## V2RhC (11-20) [P63/mmc, #194], 4.2 Å film
HSE results
remark: doubtful: it includes the strain energy of another functional's geometry
surface energy: 2.86 J/m2

## Rb2MgZn2Se4 (010) [C2/m, #12], 4.0 Å film
GGA-PBEsol results
surface energy: 0.40 J/m2

## InGaAsSb (11-20) [P3m1, #156], 8.6 Å film
optB88-vdW results
remark: doubtful: it includes the strain energy of another functional's geometry
surface energy: 0.50 J/m2

## MgScNiCu (110) [F-43m, #216], 8.8 Å film
LDA results
remark: doubtful: it includes the strain energy of another functional's geometry
surface energy: 1.73 J/m2